DFT results

formula & case & functional & remark & biaxial strain ε applied to the CuInP$_2$Se$_6$ layer [%] & lone-CuInP$_2$Se$_6$-layer potential step magnitude on this lattice [V] & biaxial strain of the GaSe-type AlSe layer [%] \\
\hline
monolayer GaSe-type AlSe on a polar monolayer of CuInP2Se6 & √3×√3 on 1×1 cells, rotated by 30°, the polar layer strained to fit & r2SCAN+rVV10 & not checked against measurements & 1.00 & 0.373 & 0.00 \\